Calculated properties

orthorhombic FeCoPdNi (No. 47), -2% uniaxial strain along [100]; PBE; computed energy gap 0.00 eV
trigonal GeSiC2 (No. 156), on the lattice of SnSiC2; HSE06@PBE; computed energy gap 2.49 eV
rhombohedral Ag2BiNbO6 (No. 148), at 2 GPa; HSE06 (remark: doubtful: the step to a band edge, which was taken from another method's bands, may not hold here); computed energy gap 1.16 eV
BiNbBr8 (C2/m); HSE03; computed energy gap 0.68 eV
orthorhombic Cd2SSe (No. 24), +1% biaxial strain in the (001) plane; PBEsol; computed energy gap 0.65 eV
BaSiSb2 (P3m1), on the lattice of EuSiSb2; PBEsol; computed energy gap 0.00 eV
Fe6GaSn (P-6m2), at 7.5 GPa; PBEsol; computed energy gap 0.00 eV
tetragonal Fe2CoMn (No. 123); revTPSS; computed energy gap 0.00 eV
hexagonal K6ZnTe4 (No. 186), +2% biaxial strain in the (0001) plane; PBE; computed energy gap 1.50 eV
tetragonal perovskite lead titanate, -3.6% biaxial strain in the (110) plane; GW (G₀W₀@PBE); computed energy gap 3.20 eV
monoclinic HfCo2PdSi4 (No. 6); PBE; computed energy gap 0.00 eV
KCd4P3 (R-3m), +3% biaxial strain in the (0001) plane, other dimensions held; HSEsol; computed energy gap 0.25 eV